Simulation summary

## GaAl2PAs2 (Immm), (001) surface, 17.0 Å film
optB88-vdW results
theoretical E_gap: 0.00 eV

## monoclinic ordered GaSe₀.₇₅S₀.₂₅ (Cm), free-standing 2D crystal, 1L
HSE06@PBE results
theoretical E_gap: 2.95 eV

## hexagonal MgScCu₂ (P6₃/mmc), (101̄0) slab, slab thickness = 11.4 Å
HSE results
theoretical E_gap: 0.00 eV

## Zr8Au (I4/mmm), (100) surface, 4.8 Å film
HISS results
theoretical E_gap: 0.00 eV

## ZrTa5NiGe2 (Amm2)
GGA-PBEsol results
theoretical E_gap: 0.00 eV

## μ-Ta₆Ni₇, (101̄1) slab, slab thickness = 12.3 Å
HISS results
theoretical E_gap: 0.00 eV

## tetragonal MoB (I4₁/amd)
HSE12s results
theoretical E_gap: 0.00 eV
experimental value: band gap 0 eV (α, metallic, no gap)

## orthorhombic MnFe₂Co₃ (Cmmm), (010) slab, slab thickness = 4.0 Å
r²SCAN results
theoretical E_gap: 0.00 eV

## ScZnIn (P63mc)
HSE results
theoretical E_gap: 0.00 eV

## tetragonal TiCo₂Al₅ (I4/mmm)
GGA-PBEsol results
theoretical E_gap: 0.00 eV

## WMoGe2 (P-6m2), (11-20) surface, 6.3 Å film
HSE results
theoretical E_gap: 0.00 eV

## ZrTi2Te6 (P-31m), sheet, 1 layer
HSE results
theoretical E_gap: 0.00 eV

## monoclinic CuAg₂AsS₄ (C2)
HSE results
theoretical E_gap: 1.40 eV

## tetragonal TiGa₂ (I4₁/amd), (001) slab, slab thickness = 18.1 Å
HSEsol results
theoretical E_gap: 0.00 eV

## orthorhombic NbCo (Pnma), (010) slab, slab thickness = 4.0 Å
HSE results
theoretical E_gap: 0.00 eV

## orthorhombic Nb₅Co₆Pt (Immm)
LDA results
theoretical E_gap: 0.00 eV